First-principles data

Li₇Ti₂Ag₆ in I4/mmm
functional: DFT-r2SCAN
magnetic moment: 0.00 μB/atom

Ti₃O in I4/mmm
functional: DFT-r2SCAN
magnetic moment: 0.00 μB/atom